Computed values

| Crystal | Case | Method | Remark | Result |
|---|---|---|---|---|
| non-crystalline SiO2 with 4.1 surface OH groups per square nanometer | reaction O-H* + RuCp2 → O-Ru(C5H5)* + CpH (RuCp2 = bis(cyclopentadienyl)ruthenium) at a full inhibitor layer of trimethoxy(propyl)silane (bound by Si(nPr)(OMe)3 + H* → SiC5H13O2* + CH4O; 2.8 per nm²), less one molecule per cell,, 1.45 nm² cell | HSE06-D3(BJ)//r²SCAN+rVV10 | not checked against measurements; one patch of a glass that a learned potential made; the slab has a lower form | transition-state energy relative to the separated reactants 2.05 eV; activation barrier relative to the adsorbed state 2.79 eV; inhibitor-induced shift in transition-state energy (inhibited minus uninhibited surface, each at its best site) 1.27 eV; ΔE, separated reactants → adsorbed products 1.26 eV; reaction energy from the separated reactants to the separated products 2.05 eV |
| non-crystalline Al2O3 with 7.2 surface OH groups per square nanometer | reaction [C2H3O2]* + MoCp2H2 → H* + [C2H3O2]MoH(C5H5)2* (MoCp2H2 = bis(cyclopentadienyl)dihydridomolybdenum) at a full inhibitor layer of acetic acid (bound by AcOH + OH* → C2H3O2* + H2O; 5.4 per nm²), 1.11 nm² cell | HSE06-D3(BJ)//r²SCAN+rVV10 | not checked against measurements; a higher saddle may lie on the way; an unconfirmed saddle; one patch of a glass that a learned potential made; other bonds change too; the reference layer relaxed to a lower form; the slab has a lower form | transition-state energy relative to the separated reactants 2.97 eV; activation barrier relative to the adsorbed state 3.63 eV |
| amorphous HfO2 with 6.7 OH per nm² | reaction O-H* + SiMe2(nBu)(NMe2) → O-SiMe2(nBu)* + HNMe2 (SiMe2(nBu)(NMe2) = butyl(dimethylamino)dimethylsilane), 1.19 nm² cell | r²SCAN+rVV10 | this method missed its lab check on barriers; one patch of a glass that a learned potential made | transition-state energy relative to the separated reactants -0.33 eV |
| non-crystalline Ta2O5 with 4.7 surface OH groups per square nanometer | reaction O-H* + Ru(tmm)(CO)3 → O-Ru(CO)3(tmm·H)* (Ru(tmm)(CO)3 = tricarbonyl(trimethylenemethane)ruthenium) at a full inhibitor layer of acetic acid (bound by AcOH + OH* → C2H3O2* + H2O; 3.9 per nm²), less one molecule per cell,, 1.27 nm² cell | HSE06-D3(BJ)//r²SCAN+rVV10 | not checked against measurements; one patch of a glass that a learned potential made; the slab has a lower form | transition-state energy relative to the separated reactants -0.11 eV; activation barrier relative to the adsorbed state 1.15 eV; inhibitor-induced shift in transition-state energy (inhibited minus uninhibited surface, each at its best site) -0.24 eV; ΔE, separated reactants → adsorbed products -0.82 eV |
| amorphous Si3N4 with 4.3 NH2 and 4.3 NH per nm² | reaction [C2H3O2]* + Ru(EtCp)2 → EtCp* + [C2H3O2]Ru(EtCp) (Ru(EtCp)2 = bis(ethylcyclopentadienyl)ruthenium) at a full inhibitor layer of acetic acid (bound by AcOH + NH2* → C2H3O2* + NH3; 4.3 per nm²), less one molecule per cell,, 1.16 nm² cell | optB88-vdW//r²SCAN+rVV10 | not checked against measurements; from a constrained structure, not a true saddle; its edge-sharing tetrahedra may be unusually reactive; one patch of a glass that a learned potential made; the slab has a lower form | transition-state energy relative to the separated reactants 3.99 eV; activation barrier relative to the adsorbed state 5.14 eV |
| clean Mo(110) surface | reaction Mo(MeCp)(CO)2(NO) → O* + C8H7MoNO2* (Mo(MeCp)(CO)2(NO) = dicarbonyl(methylcyclopentadienyl)(nitrosyl)molybdenum) at a full inhibitor layer of bis(dimethylamino)dimethylsilane (bound by SiMe2(NMe2)2 → SiC6H17N2* + ½ H2; 2.0 per nm²), 1.54 nm² cell | rev-vdW-DF2//r²SCAN+rVV10 | not checked against measurements; from a constrained structure, not a true saddle; the inhibitors move aside, over an unknown barrier; the top may be a constrained point on the way into the layer | transition-state energy relative to the separated reactants -0.25 eV; inhibitor-induced shift in transition-state energy (inhibited minus uninhibited surface, each at its best site) 5.90 eV |
| clean W(110) surface | reaction Mo(NMe2)4 → Mo(NMe2)3* + NMe2* (Mo(NMe2)4 = tetrakis(dimethylamido)molybdenum) at a full inhibitor layer of aniline (bound by aniline → C6H6N* + ½ H2; 2.0 per nm²), less one molecule per cell,, 1.48 nm² cell | rev-vdW-DF2//r²SCAN+rVV10 | not checked against measurements | transition-state energy relative to the separated reactants -2.36 eV; activation barrier relative to the adsorbed state 0.07 eV; inhibitor-induced shift in transition-state energy (inhibited minus uninhibited surface, each at its best site) 1.88 eV; ΔE, separated reactants → adsorbed products -3.00 eV |
| bare Cu(111) | reaction [C2H3O2]* + HfI4 → I* + [C2H3O2]HfI3* at a full inhibitor layer of acetic acid (bound by AcOH → C2H3O2* + ½ H2; 6.7 per nm²), 1.48 nm² cell | rev-vdW-DF2//r²SCAN+rVV10 | not checked against measurements; the top may be a constrained point on the way into the layer | transition-state energy relative to the separated reactants -0.03 eV; activation barrier relative to the adsorbed state 0.34 eV |
| clean Ru(0001) surface | reaction [C4H9S]* + MoCl5 → Cl* + [C4H9S]MoCl4 at a full inhibitor layer of butanethiol (bound by BuSH → C4H9S* + ½ H2; 5.7 per nm²), 1.57 nm² cell | r²SCAN+rVV10 | not checked against measurements; the top may be a constrained point on the way into the layer | transition-state energy relative to the separated reactants 0.49 eV |
| fluorosilicate glass (SiOF) with 7% F (modelled as Si36F8O68) | reaction Si-F + HBr → Si-Br + HF of one molecule with one Si-F bond, at one 1.58 Å bond picked as typical, with the attacked Si bonded to F at 1.58, O at 1.60, O at 1.60 and O at 1.63 Å, and the leaving F to 1 Si | r²SCAN+rVV10 | barely checked against measurements; the glass is a bond-switching model; probably about 0.2 eV too low, to judge by coupled cluster on molecules | transition-state energy relative to the gas-phase molecule and pristine glass 1.61 eV; barrier height from the molecule's lowest-energy configuration adjacent to the bond 1.76 eV |